Formula, System, Theory, Remark, Result
gas-phase reaction SiH(CH3)3 + CH3CH2OH → Si(CH3)3(OCH2CH3) + H2, -, PW6B95-D3(BJ)//ωB97X-D3(BJ), -, ΔrH(298 K) -96.3 kJ mol⁻¹
gas-phase reaction SiH2I2 + HBr → SiH2BrI + HI, -, PW6B95-D3(BJ)//ωB97X-D3(BJ), -, ΔrH(298 K) -8.6 kJ mol⁻¹
"vapor-phase protonolysis of Ti(CH3CH(CH3)O)4 with N2H4, yielding Ti(CH3CH(CH3)O)3(NH2NH) + CH3CH(CH3)OH", -, PBE0-D3(BJ)//ωB97X-D3(BJ), the same calculation in ωB97M-V missed its lab check on transition metals' reaction enthalpies, ΔrH(298 K) 45.1 kJ mol⁻¹
gas-phase protolysis TaH2(CH3O)Cp2 + CH3OH → TaH(CH3O)2Cp2 + H2, -, ωB97M-V//ωB97X-D3(BJ), this method missed its lab check on transition metals' reaction enthalpies, ΔrH(298 K) -46.9 kJ mol⁻¹; Gibbs free energy of reaction at 100 °C and 1 bar -27.3 kJ mol⁻¹; Gibbs free energy of reaction at 200 °C and 1 bar -22.2 kJ mol⁻¹; Gibbs free energy of reaction at 300 °C and 1 bar -17.4 kJ mol⁻¹; Gibbs free energy of reaction at 400 °C and 1 bar -12.8 kJ mol⁻¹
gas-phase reaction RuOF4 + (CH3)3CNH2 → RuO((CH3)3CNH)F3 + HF, -, PW6B95-D3(BJ)//ωB97X-D3(BJ), the same calculation in ωB97M-V missed its lab check on transition metals' reaction enthalpies, ΔrH(298 K) -109.7 kJ mol⁻¹
gas-phase protolysis Hf(N(CH3)2)4 + CH3CH(CH3)OH → Hf(CH3CH(CH3)O)(N(CH3)2)3 + HN(CH3)2, -, ωB97M-V//ωB97X-D3(BJ), this method missed its lab check on transition metals' reaction enthalpies, ΔrH(298 K) -76.0 kJ mol⁻¹; Gibbs free energy of reaction at 100 °C and 1 bar -74.9 kJ mol⁻¹; Gibbs free energy of reaction at 200 °C and 1 bar -74.2 kJ mol⁻¹; Gibbs free energy of reaction at 300 °C and 1 bar -73.3 kJ mol⁻¹; Gibbs free energy of reaction at 400 °C and 1 bar -72.4 kJ mol⁻¹
gas-phase reaction Si(CH3)(OCH3)3 + CH3OH → Si(OCH3)4 + CH4, -, ωB97M-V//ωB97X-D3(BJ), -, ΔrH(298 K) -116.4 kJ mol⁻¹; Gibbs free energy of reaction at 100 °C and 1 bar -101.3 kJ mol⁻¹; Gibbs free energy of reaction at 200 °C and 1 bar -96.5 kJ mol⁻¹; Gibbs free energy of reaction at 300 °C and 1 bar -91.6 kJ mol⁻¹; Gibbs free energy of reaction at 400 °C and 1 bar -86.5 kJ mol⁻¹
gas-phase reaction Rh(C2H4)(acac) + CH4 → RhH(C2H4)(acac)(CH3), acac: acetylacetonate, ωB97M-V//ωB97X-D3(BJ), this method missed its lab check on transition metals' reaction enthalpies, ΔrH(298 K) -4.9 kJ mol⁻¹; Gibbs free energy of reaction at 100 °C and 1 bar 46.2 kJ mol⁻¹; Gibbs free energy of reaction at 200 °C and 1 bar 59.8 kJ mol⁻¹; Gibbs free energy of reaction at 300 °C and 1 bar 73.2 kJ mol⁻¹; Gibbs free energy of reaction at 400 °C and 1 bar 86.4 kJ mol⁻¹
ligand exchange between Ta(CH3)3Cl2 and SiH3N(CH3)2 to give Ta(N(CH3)2)(CH3)3Cl and SiH3Cl in the gas phase, -, PW6B95-D3(BJ)//ωB97X-D3(BJ), not checked against measurements, ΔrH(298 K) 23.4 kJ mol⁻¹
vapor-phase ligand metathesis of YCl3 with SiH(CH3)3 giving YHCl2 and SiCl(CH3)3, -, PBE0-D3(BJ)//ωB97X-D3(BJ), not checked against measurements, ΔrH(298 K) 117.3 kJ mol⁻¹
the gas-phase ligand exchange CoCl2 + Al(C2H5)3 → Co(C2H5)Cl + Al(C2H5)2Cl, -, PW6B95-D3(BJ)//ωB97X-D3(BJ), not checked against measurements, ΔrH(298 K) -11.3 kJ mol⁻¹
gas-phase protolysis Sc(Me-amd)3 + HCl → Sc(Me-amd)2Cl + HMe-amd, "HMe-amd: N,N'-dimethylacetamidine, Me-amd: N,N'-dimethylacetamidinate", ωB97M-V//ωB97X-D3(BJ), this method missed its lab check on transition metals' reaction enthalpies, ΔrH(298 K) -44.4 kJ mol⁻¹; Gibbs free energy of reaction at 100 °C and 1 bar -65.7 kJ mol⁻¹; Gibbs free energy of reaction at 200 °C and 1 bar -72.0 kJ mol⁻¹; Gibbs free energy of reaction at 300 °C and 1 bar -78.4 kJ mol⁻¹; Gibbs free energy of reaction at 400 °C and 1 bar -84.7 kJ mol⁻¹
gas-phase abstraction reaction of NbI5 with SiCl3 to give NbI4 and SiCl3I, -, r²SCAN-D4//ωB97X-D3(BJ), the same calculation in ωB97M-V missed its lab check on transition metals' reaction enthalpies, ΔrH(298 K) -152.4 kJ mol⁻¹
the gas-phase abstraction Al(CH3CH(CH3)O)(CH3)2 + O → Al(CH3C(CH3)O)(CH3)2 + OH, -, r²SCAN-D4//ωB97X-D3(BJ), -, ΔrH(298 K) -72.0 kJ mol⁻¹
gas-phase abstraction reaction of SnCl4 with SiCl3 to give SnCl3 and SiCl4, -, r²SCAN-D4//ωB97X-D3(BJ), -, ΔrH(298 K) -108.2 kJ mol⁻¹
the gas-phase oxygen transfer Ir(Me-amd)(CO)2 + N2O → IrO(Me-amd)(CO)2 + N2, "Me-amd: N,N'-dimethylacetamidinate", r²SCAN-D4//ωB97X-D3(BJ), the same calculation in ωB97M-V missed its lab check on transition metals' reaction enthalpies, ΔrH(298 K) -7.0 kJ mol⁻¹
the gas-phase reaction Ru(C2H5)Cp(CO) + Si(NH2)(OSiH3)3 → RuH(NHSi(OSiH3)3)(C2H5)Cp(CO), second reactant: a molecular model of an amino group on oxide; surface modeled: silicon oxynitride, PBE0-D3(BJ)//ωB97X-D3(BJ), "not checked against measurements; a species has a lower, rearranged form", ΔrH(298 K) 41.0 kJ mol⁻¹
the gas-phase oxidative addition Ir(EtCp)(CO) + Si2H6 → Ir(EtCp)(SiH3)2(CO), -, PW6B95-D3(BJ)//ωB97X-D3(BJ), the same calculation in ωB97M-V missed its lab check on transition metals' reaction enthalpies; strong spin-orbit coupling is left out, ΔrH(298 K) -343.0 kJ mol⁻¹
gas-phase reaction WCl5 + cyclo[OSiH2OSiH2OSiH2OSiH2] → W(OSiH2OSiH2OSiH2OSiH2Cl)Cl4, second reactant: a molecular model of a siloxane ring of four Si; surface modeled: silica, r²SCAN-D4//ωB97X-D3(BJ), "not checked against measurements; the new group bends back onto the metal, which a surface may not allow; strong spin-orbit coupling is left out", ΔrH(298 K) -49.3 kJ mol⁻¹
vapor-phase ligand metathesis of TaH(CH3)3Cl with SiH4 giving TaH2(CH3)3 and SiH3Cl, -, r²SCAN-D4//ωB97X-D3(BJ), not checked against measurements, ΔrH(298 K) 96.1 kJ mol⁻¹
vapor-phase ligand metathesis of SiH2F2 with AlH3 giving SiH3F and AlH2F, -, PW6B95-D3(BJ)//ωB97X-D3(BJ), not checked against measurements, ΔrH(298 K) -38.0 kJ mol⁻¹
gas-phase reaction Al(CH3)2Cl + HBr → Al(CH3)2Br + HCl, -, PW6B95-D3(BJ)//ωB97X-D3(BJ), -, ΔrH(298 K) 1.0 kJ mol⁻¹
gas-phase silyl group transfer between ZrF4 and SiHCl3 producing Zr(SiCl3)F3 and HF, -, CCSD(T)//ωB97X-D3(BJ), not checked against measurements; an atom bridges the metal and another atom in the product, ΔrH(298 K) 215.9 kJ mol⁻¹
the gas-phase protolysis ZrF4 + HBr → ZrBrF3 + HF, -, ωB97M-V//ωB97X-D3(BJ), this method missed its lab check on transition metals' reaction enthalpies, ΔrH(298 K) 27.5 kJ mol⁻¹; Gibbs free energy of reaction at 100 °C and 1 bar 24.6 kJ mol⁻¹; Gibbs free energy of reaction at 200 °C and 1 bar 24.0 kJ mol⁻¹; Gibbs free energy of reaction at 300 °C and 1 bar 23.4 kJ mol⁻¹; Gibbs free energy of reaction at 400 °C and 1 bar 22.8 kJ mol⁻¹